| crystal | symmetry | system | theory | remark | result | experiment |
|---|---|---|---|---|---|---|
| Ca3Pr4C2Br10 | P-1 | - | HSE06 hybrid DFT | 4f levels left out | calculated least direct gap 2.43 eV; calculated band gap with spin-orbit coupling 2.43 eV | - |
| Tl2ThBr6 | C2/c | - | r2SCAN+rVV10 | - | energy of formation -1.55 eV/atom | - |
| VBa<sub>2</sub>As<sub>3</sub> | Pnma | - | r2SCAN meta-GGA | - | density 5.01 g/cm³; energy above competing phases 41 meV/atom; cohesive energy 3.94 eV/atom | - |
| ZrLi<sub>2</sub>O<sub>3</sub> | Cmmm | - | r2SCAN meta-GGA | - | density 3.94 g/cm³; energy above competing phases -19 meV/atom; cohesive energy 5.85 eV/atom | ZrLi2O3 (C2/c): density 4.15 g/cm³ (298 K, theoretical density) |
| Mg2SI2 | P-3c1 | - | r2SCAN+rVV10 | - | net moment 0.00 μB/atom | - |
| Al<sub>6</sub>Au<sub>5</sub>O<sub>12</sub> | P-62m | (11-20) slab | r2SCAN meta-GGA | - | surface energy 1.06 J/m2 | - |
| NbCrInO<sub>7</sub> | P-3 | (0001) slab | r2SCAN+rVV10 | - | semilocal ionisation energy 9.06 eV; semilocal electron affinity 6.38 eV | - |
| Zn<sub>2</sub>Fe | P4/mmm | (100) slab | r2SCAN meta-GGA | - | work function 3.99 eV | - |